Simulation summary

C6H12N2PdS4 in P-1 (-3% biaxial strain in the (100) plane) was studied in HSE06+D3, where its calculated smallest direct gap equals 3.511 eV, its energy relative to the unstrained cell equals 0.933 meV/atom and its mean in-plane stress, positive in tension equals -0.351 GPa. SiH3F2NOS in P-1, #2 (external pressure of 0.5 GPa) was studied in rVV10, where its calculated smallest direct gap equals 5.016 eV. Within HSE06, BaSnO3 in P4/mmm (on the lattice of BaTiO3) is found to have a calculated smallest direct gap of 4.470 eV. As measured, unstrained BaSnO3 (Pm-3m) has a smallest direct gap of 3.5 eV (single crystal, onset of direct absorption, approximate, ellipsometry). CdSnSi2O7 in C2, #5 was studied in QSGW, where its calculated smallest direct gap equals 6.840 eV and its median energy of the optical transitions equals 15.18 eV. Within r2SCAN, Ga3Al2As5 in I-4m2, #119 ((001) plane strained biaxially by +1%) is found to have a calculated smallest direct gap of 1.307 eV. In experiments on Al0.40Ga0.60As (alloy, F-43m), the band gap is 1.92 eV (film, 296 K, band-edge photoluminescence peak energy, composition by AES). Within SCAN0, C28H12F4N4O2S2 in P-1, #2 (external pressure of 3 GPa) is found to have a calculated smallest direct gap of 1.565 eV. Ag3HfF7 in Cm, #8 was studied in M06, where its calculated smallest direct gap equals 4.076 eV. C13H16Ru in P212121 (at 4 GPa) was studied in HISS, where its calculated smallest direct gap equals 4.541 eV. Within HSE06, BaLuCuS3 in Cmcm, #63 is found to have a calculated smallest direct gap of 2.357 eV. CaF2 in P63/mmc (at 12 GPa) was studied in PBEsol, where its calculated smallest direct gap equals 6.506 eV. When CaF2 (fluorite, Fm-3m) at ambient pressure is measured, the smallest direct gap is 11.7 eV (single crystal, Γ15-Γ1 interband transition, above exciton peak, reflection spectra). Within HSE06+D3, Ga4TeS3 in Pm, #6 is found to have a calculated smallest direct gap of 2.029 eV and a hole mass (harmonic mean over directions) of 0.499 m_e. Within LDA, Mg6Cd2Zn4Te3S9 in Pm, #6 is found to have a calculated smallest direct gap of 0.432 eV. Within QSGW, SrSnSb2O8 in C2/m, #12 is found to have a calculated smallest direct gap of 5.114 eV. Within GW (G₀W₀@r2SCAN), MgZn3Se4 in P-43m, #215 is found to have a calculated smallest direct gap of 3.040 eV. Within mBJ, Na4Au2I5Cl in C2/m is found to have a calculated smallest direct gap of 2.075 eV. Within PBEsol0, NaAg3HfTe4 in P-43m, #215 (uniaxially strained by +0.8% along [001]) is found to have a calculated smallest direct gap of 3.564 eV.